Calculated properties

ωB97X-D3(BJ) run on the reactant complex of the gas-phase ligand exchange Ta(CH3)3Cl2 + AlH3 → TaH(CH3)3Cl + AlH2Cl, singlet finished: molar entropy at 298 K and 1 bar referenced to the isolated reactants = -159.4 J/(mol K), Ta–Al bond length (additional bond between the reactants) = 2.84 Å, Mayer bond order of the extra tantalum–aluminum bond connecting the two reactant fragments = 0.34, C–Al bond length (additional bond between the reactants) = 2.10 Å, Mayer bond order of the extra carbon–aluminum bond connecting the two reactant fragments = 0.60, Σq_Hirshfeld (atoms of reactant 1) = 0.09 e
ωB97X-D3(BJ) run on gas-phase NbF₅···AlH(CH₃)₂ adduct formed prior to ligand exchange to NbHF₄ and Al(CH₃)₂F, S = 0 finished: molar entropy at 298 K and 1 bar referenced to the isolated reactants = -177.2 J/(mol K), Nb–C bond length (additional bond between the reactants) = 2.34 Å, Mayer bond order of the extra niobium–carbon bond connecting the two reactant fragments = 0.74, Σq_Hirshfeld (atoms of reactant 1) = -0.05 e